Calculated properties

At the r2SCAN+rVV10 level, Rb2Co2NiS4 [Fmmm] shows a maximum atom-resolved spin moment of 1.036 μB.
According to r2SCAN+rVV10, orthorhombic barium yttrium nickel oxide (BaY2NiO5) [Immm] (remark: not the ground state) has a maximum atom-resolved spin moment of 1.625 μB.
At the DFT-r2SCAN level, HfTiBr5I [Cm] shows a maximum atom-resolved spin moment of 1.482 μB.
According to DFT-HSE06, Te at the Br position (Te_Br) (5-fold site) in monoclinic cesium beryllium bromide (CsBeBr3) [C2/m] (sublattice concentration 1/24) (remark: doubtful) has a maximum atom-resolved spin moment of 0.378 μB.
At the r2SCAN+rVV10 level, CsCuF3 [P4/mbm] shows a maximum atom-resolved spin moment of 0.774 μB.
At the r2SCAN+D3(BJ) level, triclinic lutetium scandium iridium oxide (Lu5ScIrO12) [P1] shows a maximum atom-resolved spin moment of 1.359 μB and a ΔE_mix vs. R-3 Sc6IrO12 and R-3 Lu6IrO12 of 2.517 meV atom⁻¹.
According to HSE06+D3(BJ), a two-dimensional structure of monoclinic Sn3VSSe7 [Pm] (thickness 1 layer) has a maximum atom-resolved spin moment of 1.493 μB.
At the mBEEF level, a (001) film of Co2Pt (about 11 Å thick, with Rh for the outermost Co) shows a maximum atom-resolved spin moment of 2.098 μB.